DFT results

MoZrTi₂Se₈, neutral Va(Se) (next to 1 Mo and 2 Ti) in a sheet, 24-site supercell, all Δμ = 0 relative to the elemental phases | GGA-PBEsol | energy of formation 1.6 eV
Zr3PdNiCuAl3 in P-6, neutral Pd-on-Al antisite, 27-atom cell, from the pure elements | PET-OMat-S (machine-learned potential) | energy of formation 0.2 eV
ordered MoP₁.₅As₀.₅ in Cm, neutral Va(As), 36-site supercell, all Δμ = 0 relative to the elemental phases | r²SCAN+D3(BJ) (remark: doubtful: it includes the strain energy of another functional's geometry) | energy of formation 3.2 eV
AlGa₂BAs₄ in R3m, neutral Va(B), 72-site supercell, all Δμ = 0 relative to the elemental phases | LDA (remark: doubtful: it includes the strain energy of another functional's geometry) | energy of formation 0.0 eV